First-principles data

Cd5SSeTe3 in R3m was studied in revTPSS (remark: doubtful: it includes the strain energy of another functional's geometry), where its formation enthalpy equals -0.4 eV atom⁻¹.